Calculated properties

- magnesium nickel phosphide (MgNiP) (Pnma), (210) surface plane: PET-MAD (on structures that it relaxed, not DFT) barrier to splitting gaseous H2O by a learned potential, which relaxed the structures 0.00 eV, barrier to splitting adsorbed H2O by a learned potential, which relaxed the structures 0.65 eV